Calculated properties

[r²SCAN] Ni4AuPdRh2Ge4 (space group I4mm, #107): cell volume per atom = 13.4 Å³/atom